crystal; space group; system; method; result
AlBN2; Cm; +1% (100) biaxial strain, out-of-plane dimension fixed; r2SCAN+rVV10; "strain energy E_s 3.899 meV per atom; half-trace of the in-plane stress tensor (compression negative) 7.326 GPa"
Hf2GeN4; I-42d; -1.2% uniaxial strain along [001]; BEEF-vdW; "strain energy E_s 1.418 meV per atom; stress along the uniaxial loading direction (positive for tension) -2.827 GPa"
ZrGeO4; I41/a; +0.8% biaxial strain in the (100) plane; LDA; "strain energy E_s 1.413 meV per atom; half-trace of the in-plane stress tensor (compression negative) 3.052 GPa"
Sn2Ge5Si; P3m1; -3% uniaxial strain along [0001]; PBEsol; "strain energy E_s 8.736 meV per atom; stress along the uniaxial loading direction (positive for tension) -3.776 GPa"
ordered Rb0.5K0.5AuSe0.5S0.5; Amm2; +1% (001) biaxial strain, out-of-plane dimension fixed; SCAN+rVV10; "strain energy E_s 0.671 meV per atom; half-trace of the in-plane stress tensor (compression negative) 0.428 GPa"
ordered NaMg0.5Hg0.5F3; R3; ε_[1-100] = +1%, uniaxial; LDA; "strain energy E_s 0.241 meV per atom; stress along the uniaxial loading direction (positive for tension) 0.627 GPa"
InAlP2; I-42d; +3% biaxial strain in the (001) plane; r2SCAN; "strain energy E_s 13.82 meV per atom; half-trace of the in-plane stress tensor (compression negative) 3.125 GPa"
Ga2Na2O2SSe; Pm; ε_biax = +2% in the (001) plane; PBEsol; "strain energy E_s 4.178 meV per atom; half-trace of the in-plane stress tensor (compression negative) 1.726 GPa"